Computed values

## La₂Pd₇Au₃ (R3m)
r2SCAN+rVV10 results
occupied Au d-band center: -3.88 eV

## Li3Pb (Fm-3m)
r2SCAN meta-GGA results
D_calc: 5.12 g/cm3
ΔE vs. competing phases: 1 meV/atom
cohesive energy: 2.27 eV/atom
DOS at the Fermi level: 0.31 per eV per atom
experiment: density = 5.06 g/cm³ (β-Li3Bi type, X-ray density, X-ray diffraction)